At the r2SCAN with spin-orbit coupling level, Ba₂PtBi₂ in Imm2 shows a r2SCAN mean spin splitting at E_F of 138 meV.
At the r2SCAN meta-GGA level, LaNi₂Sn₂ in P4/nmm shows a magnetic moment of 0.0 μB per atom.
At the GGA-PBEsol level, LiCu₄Al in F-43m shows an enthalpy of formation of -0.1 eV per atom.
At the r2SCAN meta-GGA level, Sm3TaO7 in C2221 (remark: 4f moments left out) shows a magnetic moment of 0.0 μB per atom.